Formula  Symmetry  Case  Functional  Remark  Result
monoclinic In₂Ti₅  C2/m  cadmium incorporated on the indium sublattice, 1 in 8  r2SCAN+D3(BJ)+SOC  doubtful: it includes the strain energy of another functional's geometry  substitution energy 0.77 eV
cubic CoU  I2₁3  -  HSE06  -  calculated smallest valence-to-conduction band gap at the same k-point 0.158 eV
Nb6RuAu  Pm-3  Co substituting for Ru, 1 in 4  r2SCAN  -  substitution energy 1.17 eV
MoRu4Co  P-6m2  (11-20) surface, 4.0 Å film  r2SCAN+rVV10  -  work function 4.31 eV
monoclinic Nb₂Zr₃CN₄  Cm  neutral carbon-on-nitrogen antisite (site 1 of 4), 30-atom cell  HSE06  -  near-Fermi-level density of states (DOS, window half-width ≈ 0.4 eV) 0.298 states/eV per atom
Sr4Pd3AuZn4  Pm  -  PBEsol  -  longitudinal sound velocity v_l (polycrystalline) 3.593 km/s; v_t (polycrystal) 1.815 km/s; elastic Debye temperature θ_D 216.7 K
TiP2S6  R3  sheet, 1 layer  HSE06+D3  -  ionization potential (IP) 7.05 eV
tetragonal SiS2  I-42d  Ru substituting for Si, 1 in 8  HSE06  -  calculated energy of the lowest unoccupied state relative to the highest occupied state 1.489 eV
tetragonal PdRhLaSbAs  P4/nmm  (100) slab, 8.9 Å film  PBEsol  -  work function 4.15 eV
Nb8Rh  I4/mmm  (110) surface, 6.8 Å film  HSE06  -  work function 4.66 eV
cubic Mo₄ZrY  F4̄3m  neutral yttrium-on-zirconium antisite, 24-atom cell, from the pure elements  PBEsol  -  ΔE_f 0.73 eV
Sc2I3  C2/m  Ti substituting for Sc (4-fold site), 25% Ti  TASK  -  net spin magnetization integrated over the cell 1 μ_B; maximum spin magnetic moment on a single atom 1.112 μ_B
Zr6MoAg  C2/m  (100) surface, 11.6 Å film  PBEsol  -  surface energy σ 1.72 J/m²
rhombohedral SnAgCl₃  R3̄  (101̄0) slab, 4.1 Å film  HSE06  -  ⟨d_NN⟩ 2.529 Å; film thickness (nucleus to nucleus) 3.422 Å; separation of the closest pair of atoms 2.463 Å
orthorhombic ZnCaBaAs₂  Cmc2₁  (110) slab, 16.7 Å film  TM  doubtful: it includes the strain energy of another functional's geometry  surface energy σ 1.00 J/m²
monoclinic Zn₄Cd₂S₂TeSe₃  Cm  -  vdW-DF-C09  -  calculated band gap E_g 0.80 eV